Simulation summary

Calculations on Ni3MnFe2O8 (R-3m) with r²SCAN+U yield a volume per atom of 10.2 Å³/atom.
Calculations on Al7Ni3O24Yb6 (I41/a) with r²SCAN+U (remark: the magnetic order is undecided) yield a maximum magnetic moment on an individual atom of 1.83 μB, a saturation magnetization of 0.08 T and a magnetic energy difference ΔE = E_other − E_FM (lowest-energy other order) of -4 meV per magnetic atom.
With PBE, we obtain for BeN4P2 (I-42d) a modulus of rigidity of 168.4 GPa and a Young modulus of 409 GPa.
Calculations on Pt2RhTa (Cmcm) with r2SCAN yield a volume per atom of 15.2 Å³/atom.
Calculations on Be3Ge2Li4O9 (P63cm) with r²SCANh yield a formation energy from the elements of -2.39 eV atom⁻¹.
With r2SCAN, we obtain for NSbTi2 (P63/mmc) a net magnetization of 0.00 Bohr magnetons per atom.
Calculations on AsMgPSn (Pna21) with HSE06 yield a calculated band gap E_g of 1.80 eV.
With the learned potential PET-OMATPES, at its own relaxed structure and not DFT's, we obtain for AgO4SrV (P-3m1) a V_0 (MLIP-relaxed structure) of 14.82 Å³/atom, a ML-potential energy of formation for structures optimised with the same potential of -2.210 eV atom⁻¹ and a ML-potential decomposition energy (negative if stable, all structures relaxed with the same potential) of 164 meV/atom.
With r2SCAN, we obtain for Ti3Pt3Ge2Si (P3m1) a volume per atom of 17.3 Å³/atom.
Calculations on Na2FeVO4 (P2/m) with r²SCAN+U yield a volume per atom of 10.5 Å³/atom.
With r2SCAN, we obtain for LiRhSi (P4/nmm) a density ρ of 4.74 g/cm^3, a cohesion energy of 4.59 eV atom⁻¹ and a D(E_F) of 0.194 per eV per atom.
With r2SCAN, we obtain for B3O6Y (C2) a density ρ of 4.25 g/cm^3 and a cohesion energy of 6.83 eV atom⁻¹.